Relaxed structures from a DFT study of these cases:
- an O vacancy with added 2 H near the interface of amorphous La2O3 on amorphous SiO2
- an O vacancy near the interface of amorphous La2O3 on amorphous SiO2

They can include metastable forms and reference structures, such as a clean host or a free molecule. Learned potentials proposed many of the starting structures, and made any amorphous part.

A periodic cell (H2La36O123Si35), relaxed in HSE06:
196
Lattice="11 0 0 0 11 0 0 0 26.0342" pbc="T T T"
Si 1.352 3.855 0.067
La 4.875 10.406 0.109
O 0.96 8.143 0.317
O 5.674 8.077 0.255
La 1.315 0.842 0.475
O 7.393 10.78 0.61
La 8.694 2.984 0.784
O 9.96 0.373 0.852
O 0.091 3.218 0.851
O 2.705 3.326 0.864
La 10.313 6.43 0.907
O 2.986 10.433 1.114
La 2.796 6.975 1.386
O 6.116 3.272 1.563
O 8.79 4.935 2.205
O 9.484 8.195 2.543
La 7.25 8.969 2.496
O 5.357 10.554 2.464
O 0.904 6.094 2.585
La 6.48 5.304 2.824
O 1.293 0.928 2.938
O 8.594 2.032 2.859
O 4.109 5.684 2.925
La 10.059 0.056 3.309
La 2.721 3.806 3.348
La 6.342 1.512 3.425
O 2.751 8.255 3.377
La 3.082 10.564 3.484
O 6.373 7.478 4.039
O 4.119 2.26 4.118
La 9.602 3.878 4.232
La 0.174 7.543 4.199
O 7.928 10.227 4.354
O 6.995 4.092 4.593
O 0.39 9.803 4.827
O 0.985 3.634 4.886
La 3.997 7.1 4.948
O 10.099 1.629 5.062
O 3.553 4.896 5.61
O 10.015 5.771 5.633
O 6.356 1.433 5.74
La 1.216 1.516 5.813
O 2.991 10.739 5.982
O 1.787 7.325 6.063
La 7.33 8.555 6.089
La 5.324 3.46 6.164
La 8.458 0.987 6.514
La 1.409 5.117 6.761
O 5.182 8.189 6.859
La 1.332 9.418 7.013
O 8.708 3.093 7.58
O 7.315 10.302 7.647
O 10.544 10.966 7.648
La 8.775 5.591 7.734
La 4.817 10.57 7.703
O 1.423 2.773 7.758
O 8.728 7.877 7.799
O 6.252 4.952 8.066
O 4.97 2.042 8.271
O 10.888 5.268 8.606
O 2.762 9.961 8.672
O 2.89 5.428 8.839
La 4.82 6.804 9.035
La 9.271 9.74 9.145
La 6.981 2.972 9.243
La 10.517 2.91 9.251
La 3.129 2.974 9.373
O 5.14 9.173 9.81
O 8.866 1.376 10.011
O 8.567 4.509 10.126
La 1.162 6.132 10.431
O 0.024 8.49 10.483
O 1.143 3.722 10.743
O 2.64 1.262 10.921
La 2.902 9.87 10.88
O 6.127 6.603 11.088
O 3.191 7.298 11.114
O 8.471 9.837 11.4
O 6.497 2.416 11.546
O 4.15 3.831 11.511
La 6.366 8.871 11.673
La 8.021 5.371 12.099
La 8.51 1.166 12.189
Si 5.37 3.197 12.391
O 4.876 10.575 12.437
La 1.991 2.63 12.573
O 10.668 6.28 12.64
La 10.263 8.762 12.625
La 4.247 6.123 12.759
O 0.006 1.504 12.977
O 1.547 9.716 13.035
O 6.001 4.473 13.145
O 8.818 3.397 13.223
O 1.954 5.091 13.211
O 8.181 7.617 13.343
O 4.602 2.119 13.387
Si 4.741 0.515 13.715
Si 0.571 5.647 13.829
O 5.683 7.721 13.867
O 9.503 10.722 13.96
Si 10.59 0.819 14.396
O 3.325 0.223 14.454
Si 2.036 10.222 14.473
O 6.082 0.384 14.649
Si 7.13 7.775 14.576
Si 9.444 3.517 14.694
O 10.752 4.5 14.652
O 0.926 6.848 14.925
O 0.862 0.129 15.168
O 9.926 2.063 15.256
O 2.482 8.92 15.349
O 3.499 6.378 15.396
O 7.352 9.186 15.362
O 8.29 4.144 15.67
O 7.425 6.627 15.691
Si 2.21 7.388 15.739
Si 6.707 10.551 15.904
O 5.633 4.791 16.089
Si 7.229 5.169 16.326
Si 4.228 5.427 16.549
O 7.804 0.424 16.718
O 3.139 4.291 16.93
O 5.466 10.23 16.892
O 2.099 7.356 17.357
O 1.033 2.822 17.727
O 4.488 6.408 17.809
O 7.479 5.164 17.939
Si 8.226 1.24 18.05
O 9.809 1.532 18.126
O 7.368 2.597 18.149
Si 2.423 3.511 18.155
Si 3.355 7.421 18.395
Si 5.217 9.875 18.438
O 3.958 8.889 18.543
O 3.46 2.37 18.623
Si 10.805 2.621 18.79
H 10.106 3.891 18.993
Si 7.046 3.963 18.951
O 6.573 9.193 19.044
H 5.605 4.046 19.193
O 4.858 0.221 19.257
O 7.874 0.412 19.382
O 1.992 4.522 19.359
Si 3.788 1.295 19.779
O 2.902 6.906 19.829
Si 7.63 9.964 20.009
O 0.401 2.151 20.237
O 9.074 9.261 20.23
O 2.453 0.524 20.256
O 7.795 3.991 20.399
Si 2.509 5.511 20.527
O 4.415 2.143 21.01
Si 1.144 0.996 21.099
O 3.808 4.785 21.135
O 0.327 8.205 21.198
O 0.089 10.795 21.215
Si 10.272 9.419 21.33
O 6.844 10.147 21.4
O 1.471 5.932 21.706
Si 4.426 3.505 21.873
Si 7.513 3.794 21.982
Si 1.337 7.479 22.238
O 2.861 8.084 22.225
O 5.925 3.87 22.283
O 1.708 1.525 22.524
O 8.036 2.348 22.517
O 8.185 4.987 22.815
O 9.547 9.399 22.761
Si 6.309 10.081 22.887
O 4.756 9.68 23.06
O 3.599 3.269 23.245
Si 3.867 8.37 23.437
O 6.392 0.53 23.594
O 0.835 7.761 23.742
O 7.167 9.005 23.727
Si 2.51 2.15 23.792
O 4.888 7.186 23.806
Si 7.552 1.642 23.905
Si 8.747 8.693 23.944
O 8.996 7.12 24.02
Si 8.306 5.668 24.277
O 8.787 0.862 24.625
O 1.407 2.962 24.676
O 3.383 1.283 24.835
O 3.043 8.686 24.808
O 0.946 10.318 24.77
O 6.958 2.701 24.931
Si 1.34 8.806 24.946
O 6.854 5.956 24.968
O 9.186 4.894 25.336
Si 5.506 6.815 25.287
O 9.165 9.3 25.376
La 4.855 3.475 25.768
O 1.349 5.429 25.942
Si 8.823 10.809 25.91
O 4.53 5.751 26

A periodic cell (La36O124Si35), relaxed in r2SCAN:
195
Lattice="11 0 0 0 11 0 0 0 26.0342" pbc="T T T"
La 4.841 10.462 0.049
Si 1.29 3.912 0.076
O 5.666 8.106 0.268
O 0.852 8.219 0.332
La 1.262 0.869 0.457
O 7.334 10.855 0.561
O 9.894 0.466 0.801
La 8.638 3.007 0.77
O 2.658 3.371 0.838
O 0.041 3.302 0.908
La 10.246 6.468 0.917
O 2.949 10.441 1.064
La 2.726 7.062 1.378
O 5.995 3.289 1.547
O 8.695 5.007 2.173
O 5.316 10.581 2.423
La 7.18 9.018 2.471
O 0.801 6.11 2.609
O 9.477 8.368 2.625
O 8.506 2.042 2.839
La 6.374 5.349 2.792
O 1.181 0.876 2.895
O 4.03 5.794 2.91
La 9.969 0.044 3.269
La 2.671 3.878 3.314
La 6.25 1.576 3.43
O 2.57 8.307 3.386
La 3.077 10.628 3.452
O 6.326 7.517 4.016
O 3.887 2.156 4.098
La 9.59 3.944 4.189
La 0.158 7.605 4.258
O 7.832 10.303 4.364
O 6.852 4.017 4.52
O 0.948 3.66 4.847
O 10.055 1.691 5
La 3.937 7.244 4.973
O 0.253 9.905 5.04
O 3.545 4.982 5.56
O 9.942 5.814 5.595
La 1.165 1.511 5.724
O 6.165 1.405 5.773
O 3.108 10.386 5.882
La 7.385 8.504 6.071
La 5.259 3.531 6.22
O 1.757 7.408 6.188
La 8.357 1.028 6.399
La 1.444 5.087 6.784
O 5.241 8.139 6.86
La 1.327 9.533 7.075
O 8.665 3.102 7.539
O 1.453 2.735 7.641
O 7.34 10.3 7.597
La 4.857 10.605 7.59
O 10.517 0.358 7.726
La 8.799 5.616 7.785
O 8.864 7.942 7.793
O 6.267 4.998 7.964
O 5.011 2.055 8.281
O 10.903 5.121 8.6
O 2.687 10.831 8.614
O 2.888 5.278 8.774
La 4.763 6.683 8.965
La 10.472 2.665 9.092
La 9.291 9.884 9.103
La 6.949 3.023 9.264
La 3.022 2.401 9.388
O 4.879 9.151 9.713
O 8.68 1.354 10.032
O 8.52 4.606 10.091
O 0.258 8.926 10.328
La 1.253 5.75 10.428
O 1.143 3.41 10.682
La 2.573 9.745 10.675
O 6.045 6.546 11.021
O 3.086 7.21 10.992
O 2.734 1.029 11.252
O 8.47 9.752 11.32
O 4.015 3.81 11.522
La 6.31 8.849 11.5
O 6.504 2.697 11.573
La 7.938 5.321 12.102
La 8.266 1.073 12.223
Si 5.276 3.308 12.419
O 5.804 10.975 12.425
La 10.26 8.757 12.536
O 10.603 6.287 12.576
La 1.96 2.542 12.675
La 4.151 6.188 12.737
O 10.857 1.477 12.787
O 1.566 9.534 12.954
O 1.864 5.072 13.104
O 8.725 3.33 13.22
O 5.834 4.592 13.229
O 8.118 7.625 13.277
O 4.623 2.176 13.444
Si 5.026 0.603 13.67
Si 0.505 5.653 13.767
O 5.606 7.825 13.759
O 9.639 10.593 14.007
O 3.625 10.882 14.064
Si 10.648 0.811 14.254
Si 2.176 10.174 14.284
Si 7.053 7.804 14.492
O 10.694 4.5 14.59
Si 9.409 3.476 14.659
O 1.147 0.352 14.832
O 6.125 0.598 14.882
O 0.919 6.843 14.859
O 9.984 2.027 15.182
O 2.444 8.951 15.335
O 7.273 9.205 15.303
O 3.486 6.397 15.389
O 7.31 6.612 15.594
O 8.265 4.119 15.653
Si 2.18 7.407 15.703
Si 6.693 10.545 15.97
O 5.604 4.772 16.18
Si 7.205 5.166 16.304
Si 4.196 5.447 16.569
O 7.846 0.284 16.833
O 3.064 4.338 16.93
O 5.425 10.197 16.916
O 2.04 7.38 17.321
O 0.938 2.901 17.726
O 4.424 6.441 17.83
O 7.581 5.194 17.903
Si 8.273 1.159 18.109
O 9.88 1.349 18.172
O 7.556 2.612 18.155
Si 2.346 3.561 18.157
Si 3.275 7.456 18.387
Si 5.147 9.893 18.465
O 3.379 2.407 18.612
O 3.869 8.928 18.564
Si 10.73 2.591 18.77
Si 8.11 3.98 18.844
O 9.735 3.872 18.893
O 6.501 9.212 19.082
O 4.792 0.259 19.263
O 1.919 4.557 19.372
O 7.821 0.438 19.477
Si 3.72 1.341 19.777
O 2.784 6.962 19.818
Si 7.557 9.969 20.056
O 0.344 2.236 20.238
O 2.379 0.573 20.259
O 9 9.253 20.262
O 7.583 4.099 20.374
Si 2.446 5.558 20.524
O 4.346 2.204 21.002
Si 1.062 1.049 21.09
O 3.788 4.862 21.088
O 0.286 8.255 21.213
O 10.993 10.852 21.189
Si 10.211 9.454 21.345
O 6.754 10.136 21.438
O 1.42 5.955 21.724
Si 4.346 3.571 21.863
Si 7.408 3.85 21.959
O 5.832 3.906 22.35
Si 1.282 7.504 22.252
O 2.812 8.101 22.251
O 1.602 1.573 22.525
O 7.95 2.389 22.455
O 8.11 5.026 22.8
O 9.492 9.435 22.782
Si 6.232 10.119 22.929
O 4.681 9.714 23.143
O 3.456 3.366 23.204
Si 3.81 8.374 23.475
O 6.304 0.594 23.588
Si 2.408 2.22 23.777
O 4.86 7.206 23.823
O 0.76 7.773 23.756
O 7.107 9.069 23.788
Si 7.501 1.686 23.86
O 8.917 7.151 24.032
Si 8.69 8.728 23.967
Si 8.255 5.68 24.274
O 8.736 0.867 24.542
O 1.302 3.008 24.686
O 0.907 10.352 24.722
O 3.319 1.355 24.795
O 2.971 8.655 24.847
O 6.946 2.752 24.906
Si 1.265 8.835 24.946
O 6.805 5.94 24.998
O 9.171 4.904 25.303
Si 5.473 6.836 25.31
O 9.128 9.331 25.399
La 4.804 3.516 25.699
O 1.295 5.491 25.94
Si 8.768 10.863 25.868
O 4.477 5.793 26.029
